## theta-Al2O3 (C2/m), Hf on Al's site next to Hf on Al's site, in its lowest form at each charge
HSE06 results
remark: the pair may not be bound; not checked against measurements
variation in defect formation energy with Fermi level at the top of the valence band, charge state +2, isotropic volume change of -1.5%: 418 meV
variation in defect formation energy with Fermi level at the top of the valence band, charge state +2, isotropic volume change of +1.5%: -412 meV
E_form(ε_biax = -2%) − E_form(ε_biax = 0), (001) plane, q = +2, E_F = E_V: 850 meV
E_form(ε_biax = +2%) − E_form(ε_biax = 0), (001) plane, q = +2, E_F = E_V: -881 meV
formation energy change ΔE_form at the VBM for defect charge +2 (uniaxial stress ∥ [100], -1% strain): 90 meV
formation energy change ΔE_form at the VBM for defect charge +2 (uniaxial stress ∥ [100], +1% strain): -95 meV

## monoclinic gallia, carbon atom occupying an oxygen lattice site neighboring a germanium atom occupying a gallium lattice site (CO–GeGa), most favourable atomic arrangement for each defect charge
HSE06 results
remark: the supercell may bias an open shell's anisotropy; not checked against measurements
formation energy change ΔE_form of the defect in charge state 0 for a -1.5% hydrostatic change in cell volume: 60 meV
formation energy change ΔE_form of the defect in charge state 0 for a +1.5% hydrostatic change in cell volume: -60 meV
formation energy at -2% (001) biaxial strain relative to the unstrained crystal, q = 0: 230 meV
formation energy at +2% (001) biaxial strain relative to the unstrained crystal, q = 0: -232 meV
formation energy change ΔE_form of the defect in charge state 0 (uniaxial stress ∥ [100], -1% strain): 20 meV
formation energy change ΔE_form of the defect in charge state 0 (uniaxial stress ∥ [100], +1% strain): -19 meV